Calculated properties

1. single Cl2 molecule on free-standing 1L h-BN with a triangular N-centred four-atom vacancy whose 6 edge atoms are replaced by O, physisorbed configuration: r2SCAN+rVV10 Cl-Cl bond length in the molecule 1.985 Å, maximum displacement of the membrane atoms 0.07 Å, net spin magnetic moment μ_s 0.00 Bohr magnetons